Calculated properties

## V2TiSiC4 (P3m1)
LAK results
D(E) averaged from about 0.2 eV below to about 0.2 eV above EF: 0.414 states/eV per atom

## V4MoAl (P4/mmm), at 4 GPa
PBEsol results
D(E) averaged from about 0.2 eV below to about 0.2 eV above EF: 0.782 states/eV per atom

## α-ThSi2-type LaSi2 (I4_1/amd)
r2SCAN results
D(E) averaged from about 0.2 eV below to about 0.2 eV above EF: 0.423 states/eV per atom

## TaPt2 (Immm)
r2SCAN+SOC results
D(E) averaged from about 0.2 eV below to about 0.2 eV above EF: 0.509 states/eV per atom
average electron speed at the Fermi level: 6.018 10⁵ m/s

## B6 Ta1 W2 (R-3m), -1.5% strain applied along the [11-20] axis
HISS results
D(E) averaged from about 0.2 eV below to about 0.2 eV above EF: 0.230 states/eV per atom
E_strained − E_unstrained: 3.459 meV atom⁻¹
tension-positive uniaxial stress: -8.818 GPa

## Ag1 La5 (P4/mmm), +3% (110) biaxial strain, out-of-plane dimension fixed
r2SCAN results
D(E) averaged from about 0.2 eV below to about 0.2 eV above EF: 1.585 states/eV per atom
E_strained − E_unstrained: 10.69 meV atom⁻¹
avg. in-plane stress (+ = tension): 1.494 GPa

## Co2 P2 Y1 (I4/mmm)
PBEsol results
D(E) averaged from about 0.2 eV below to about 0.2 eV above EF: 0.478 states/eV per atom
spin polarization P close to the Fermi level: 0.27 %
Voigt–Reuss–Hill shear modulus: 112.6 GPa
Young's modulus (Voigt–Reuss–Hill average): 275.4 GPa
elastic stiffness coefficient c11: 319.8 GPa
elastic stiffness coefficient c12: 76.81 GPa

## B4 Nb3 Ta1 (Cm)
HSE06 results
D(E) averaged from about 0.2 eV below to about 0.2 eV above EF: 0.212 states/eV per atom
Voigt–Reuss–Hill shear modulus: 223.5 GPa
Young's modulus (Voigt–Reuss–Hill average): 533.8 GPa
Poisson's ratio (Hill): 0.194
polycrystalline longitudinal elastic wave velocity vl: 7.964 km/s
transverse wave speed cT in a polycrystalline solid: 4.907 km/s

## Mo4Rh (R-3m)
HSE06 results
D(E) averaged from about 0.2 eV below to about 0.2 eV above EF: 0.805 states/eV per atom

## Al6 Ca2 Zn1 (C2/m)
LDA results
D(E) averaged from about 0.2 eV below to about 0.2 eV above EF: 0.372 states/eV per atom

## Al1 F6 Li2 (P-3m1)
PBEsol results
D(E) averaged from about 0.2 eV below to about 0.2 eV above EF: 1.456 states/eV per atom
elastic stiffness coefficient c11: 52.27 GPa
elastic stiffness coefficient c12: 31.34 GPa
elastic stiffness coefficient c13: -0.73 GPa
elastic stiffness coefficient c33: 0.67 GPa
elastic stiffness coefficient c44: -0.60 GPa

## Ga1 Zr2 (I4/mmm)
PBEsol results
D(E) averaged from about 0.2 eV below to about 0.2 eV above EF: 0.908 states/eV per atom
average electron speed at the Fermi level: 3.644 10⁵ m/s
orientationally averaged unscreened plasma frequency: 4.638 eV
basal-plane Drude plasma energy ħω_p: 4.896 eV
bare c-axis plasma frequency ωp,c: 4.075 eV
orientationally averaged ρλ figure of merit: 11.20 10⁻¹⁶ Ω m²

## Cr1 Ga1 Ru2 (Fm-3m)
PBEsol results
D(E) averaged from about 0.2 eV below to about 0.2 eV above EF: 0.859 states/eV per atom
average electron speed at the Fermi level: 1.871 10⁵ m/s
spin polarization P close to the Fermi level: 86.32 %
largest local spin magnetic moment μ_spin: 1.357 Bohr magnetons

## Ca2 Ga1 Pt2 (Immm), cell parameters taken from Ca2Pt2Sn
HSE06 results
D(E) averaged from about 0.2 eV below to about 0.2 eV above EF: 0.344 states/eV per atom

## La2AsTe (P4/mmm)
HISS results
D(E) averaged from about 0.2 eV below to about 0.2 eV above EF: 0.288 states/eV per atom
average electron speed at the Fermi level: 8.764 10⁵ m/s
Voigt–Reuss–Hill shear modulus: 38.90 GPa
Young's modulus (Voigt–Reuss–Hill average): 97.97 GPa
elastic stiffness coefficient c11: 118.2 GPa
elastic stiffness coefficient c12: 66.32 GPa

## Hf1 Mo1 S3 Te1 (P3m1), under 3 GPa pressure
HSE06+D3(BJ) results
D(E) averaged from about 0.2 eV below to about 0.2 eV above EF: 0.513 states/eV per atom